formula & symmetry & theory & atomic volume [Å^3/atom] \\
\hline
NiY$_2$Ge$_2$ & C2/m, #12 & GGA-PBEsol & 19.2 \\
Ti$_4$Sb$_2$N & I4/mmm, #139 & r²SCAN & 17.3 \\
Fe2C & Pnnm & GGA-PBE & 9.4 \\
Mn$_2$NaCsAs$_2$ & P4mm, #99 & r²SCAN & 26.9 \\
SnCu$_2$Mn$_4$Ti & Amm2, #38 & r2SCAN+rVV10 & 14.8 \\
Cr$_2$LiH$_6$ & P4$_2$/mnm, #136 & r²SCAN & 8.2 \\
PuPtZn & Imma & GGA-PBE & 18.9 \\
Rb$_5$Cl$_5$O$_4$ & C2/m, #12 & r2SCAN+rVV10 & 24.0 \\